Calculated properties

LiCa₂InGe₂ [Pnma, No. 62] by r²SCAN -> ΔHf -0.68 eV/atom
TlYMgBr₆ [P3̄1c, No. 163] by r2SCAN+rVV10 shifted to the HSE06 gap -> photon energy at which the direct absorption coefficient reaches 1 μm⁻¹ 4.80 eV, theoretical E_onset − Eg 0.32 eV, photon energy at which the direct absorption coefficient reaches 10 μm⁻¹ 4.94 eV, α at 589 nm (direct transitions only) 0.00 per μm, η_max of an ideal 0.5 μm thick solar cell (direct transitions only) 0.0 %
CmWN₃ [Ama2, No. 40] by r²SCAN -> largest spin magnetic moment in an atom-centered sphere 6.34 Bohr magnetons, stabilization energy of the best altermagnetic state over the best competing magnetic state -3.8 meV per magnetic atom
C₁₀H₈Br₂N₂Zn [P1̄, No. 2] by r2SCAN+rVV10 -> ΔHf -0.15 eV/atom
MnTa₂Se₆ [C2/m, No. 12] by r2SCAN+rVV10 -> maximum ρλ over the transport axes 126 ×10⁻¹⁶ Ω m², current spin polarisation P -4 %
Y3RhPt2Zn3 [P-62m] by r²SCAN -> density of states at the Fermi level 0.58 per eV per atom
KScPuCl6 [P-31c] by r2SCAN+rVV10 -> effective density of states in the valence band at 300 K 2e+21 per cm³, energy separation to the next valence band of the same spin 0.00 eV
Zr₃Co₂Cu₃ [P6̄2m, No. 189] by r²SCAN -> minimum Zr–Co interatomic distance 2.59 Å, nearest-neighbour Cu–Cu distance 2.61 Å
Ti₄Sn₂BN [P3̄m1, No. 164] by r²SCAN -> main component Vzz of the EFG tensor at Sn -29.8 ×10²¹ V/m², quadrupole asymmetry parameter for tin 0.00, main component Vzz of the EFG tensor at B 0.09 ×10²¹ V/m², quadrupole asymmetry parameter for boron 0.00, absolute value of the nuclear quadrupole coupling constant of boron 0.088 MHz, maximum boron nuclear quadrupole resonance (NQR) frequency 0.044 MHz
CsKFe₂S₄ [C2, No. 5] by r2SCAN+rVV10 shifted to the HSE06 gap -> zero-frequency electronic refractive index 2.22, electronic dielectric constant 4.91, real part of the complex refractive index at 589 nm 2.42, zero-frequency electronic birefringence Δn(0) 0.294, optical anisotropy Δn (589 nm) 0.401, photon energy at which the direct absorption coefficient reaches 1 μm⁻¹ 2.70 eV
NaTl2SnBr5 [Cmc21] by r2SCAN+rVV10 -> occupation n_4p per Br atom 5.4, centroid of the occupied Br 4p PDOS (E_VBM = 0) -2.36 eV
YRu₆As₄ [P6̄m2, No. 187] by r²SCAN -> intraband plasma frequency 2.89 eV, √⟨v_F²⟩ 3.39 ×10⁵ m/s, ρ0λ product 21.5 ×10⁻¹⁶ Ω m², smallest principal plasma frequency 2.26 eV, ωp,max 3.86 eV, product of resistivity and electron mean free path along the most favourable axis 11.8 ×10⁻¹⁶ Ω m²
Hg₇InS₆Cl₅ [P1̄, No. 2] by r2SCAN + spin-orbit coupling -> valence-band spin splitting Δv 0.00 meV, valence-band spin-splitting coefficient α 0.00 eV Å, conduction-band spin splitting Δc 0.00 meV, spin-splitting parameter α of the conduction band 0.00 eV Å
Y₂Ni₃PtGa₂ [P3m1, No. 156] by r²SCAN -> density of states at the Fermi level 0.53 per eV per atom
Mg₄RhAu₂ [R3̄m, No. 166] by r²SCAN -> modulus of rigidity 35.7 GPa, Young's modulus 93.8 GPa, negative ratio of transverse to axial strain 0.31, density 7.73 g cm⁻³, B 83.6 GPa, universal elastic anisotropy index 0.05
LaPd₂Au₄ [I4/mmm, No. 139] by r²SCAN -> average net Bader charge per La atom 1.76 e, average net Bader charge per Pd atom -0.05 e, average net Bader charge per Au atom -0.42 e